Calculated properties

MACE-MPA-0 (machine-learned potential) run on monoclinic Ge₂Ni₃RuSi₂ (Pm) finished: shear modulus (Hill average) = 70.38 GPa, Young's modulus (Hill average) = 182.9 GPa, Poisson's ratio (Hill average) = 0.299, longitudinal speed of sound in a polycrystal = 5.746 km/s, transverse speed of sound in a polycrystal = 3.074 km/s, elastic Debye temperature = 431.0 K
DFT-PBE run on tetragonal CCd₂Rb₄S₂ (P4/mmm) finished: volume = 31.5 Å³ per atom
DFT-r2SCAN run on orthorhombic hafnium oxide (Pbcn) (remark: doubtful: two programs disagree under PBEsol) finished: hole mass (harmonic mean over directions) = 1.885 m_e, highest zone-centre vibration of the computed cell = 786.8 cm⁻¹
DFT-r2SCAN run on tetragonal O₆Sr₂TiV (P4/mmm) finished: lattice constant a = 3.870 Å, lattice constant c = 7.799 Å, density = 5.260 g/cm³, mean distance to the nearest neighbour = 2.094 Å, shortest distance from Sr to its first shell of neighbours = 2.737 Å, longest distance from Sr to its first shell of neighbours = 2.753 Å
r²SCAN+D3(BJ) run on W2TaReS8 (P-6m2) finished: net magnetic moment = 0.05 μB per atom
DFT-HSE06 run on cinnabar (mercury sulfide), (0001)-plane biaxial strain: -2% finished: calculated smallest direct gap = 1.884 eV [lab value: unstrained HgS (α (cinnabar, hexagonal), P3121): band gap = 2.0 eV]
MACE-MPA-0 (machine-learned potential) run on cubic ordered CuCdAs₀.₂₅P₀.₇₅ (P4̄3m) (remark: without LO-TO splitting) finished: highest zone-center phonon frequency = 255 cm⁻¹
PW91 run on tetragonal C₆Si₅V (P4̄m2), at 5 GPa finished: density of states within about 0.4 eV of the Fermi level = 0.194 states/eV per atom